Simulation summary

VPt3 [Pm-3m, cubic] (+1% uniaxial deformation along [111]) was studied in LAK (remark: doubtful), where its Fermi velocity averaged over the Fermi surface equals 3.131 10⁵ m/s.
Within rVV10, HfSnSe2Te2 [C2/m, monoclinic] is found to have a bulk elastic modulus of 36 GPa.
Within r²SCAN+D3(BJ), AgCu2AsTe4 [I-42m] (+1.6% biaxial strain in the (001) plane, other dimensions held) is found to have a DOS within ~0.2 eV of EF of 0.212 states/eV per atom, a strain energy of 5.176 meV/atom and an average in-plane stress (tensile positive) of 1.791 GPa.
Within HSE06, pseudowollastonite-type SrSiO3 (+3.6% equibiaxial strain in (001)) is found to have a calculated VBM–CBM gap of 6.2 eV.
HgZn5S5Se [P3m1, trigonal] was studied in r2SCAN, where its electron band mass equals 0.18 mₑ.
MgZnAl [I4mm] was studied in HSE06, where its mean atomic volume equals 18 Å³/atom.
ZrTiPt [P4/nmm, tetragonal] was studied in HSE06, where its mean atomic volume equals 18 Å³/atom.
Within HSE06, ordered Al0.25Ga0.75P [P3m1, trigonal] (under +3.6% shear between [0001] and [1-100]) (remark: without LO-TO splitting) is found to have a highest phonon wavenumber at q = 0 (without LO–TO splitting) of 454 cm⁻¹.
CaCo3ZnAl [P2/m, monoclinic] was studied in r2SCAN, where its lowest Γ-point phonon frequency excluding acoustic modes (imaginary reported as negative) equals 134.9 cm⁻¹.
TaW2Ti [C2/m, monoclinic] was studied in PBEsol, where its bulk elastic modulus equals 236 GPa.
Within PBEsol, SrIn2SnO6 [R3, rhombohedral] is found to have a bulk elastic modulus of 140 GPa.
Ag2In [Cmcm] was studied in PBEsol, where its mean atomic volume equals 18 Å³/atom.
CuAl [P42/mmc, tetragonal] (constrained to the AgAl lattice) was studied in TPSS, where its DOS within ~0.2 eV of EF equals 0.327 states/eV per atom.
AuIrSe2 [R-3m, rhombohedral] was studied in vdW-DF-C09, where its mean atomic volume equals 22 Å³/atom.
La2HfZrN2O4 [C2] was studied in vdW-DF-cx, where its formation enthalpy equals -3.1 eV/atom.
Within LDA (VWN), VTa2W3 [P4/mmm, tetragonal] (constrained to the TiTa2W3 lattice) is found to have a DOS within ~0.2 eV of EF of 0.829 states/eV per atom.